Compound; Space group; Theory; Volume [A^3/atom]
CaGaBr3; R3c; optB86b-vdW; 33